According to HSE06 ΔSCF on r2SCAN+rVV10 geometries, an N atom (bonded to 2 C and Zr; one of 2 alike) of intact adsorbed ZrCp(NMe2)3 on fluorinated monoclinic HfO2(-111), with 18.3 F per nm² (coverage 0.76 per nm²) (remark: its lab check passed, but had no case like this; the surface is metastable, as it has a lower form; partly dissociated, with a bond stretched by over 18%; a bond of the surface opens) has a core-level N 1s binding energy (from the vacuum level of the adsorbate-free surface, calibrated to one measured line) of 404.38 eV.